First-principles data

HISS predicts that V_O + F near the interface of a-Al₂O₃ on bixbyite In₂O₃(001) (4.7 Å away from interface 1, within the bixbyite In₂O₃) (remark: one site in one model; shallow levels aren't counted) has a charge state stable throughout the bixbyite In₂O₃ bandgap of 1 e.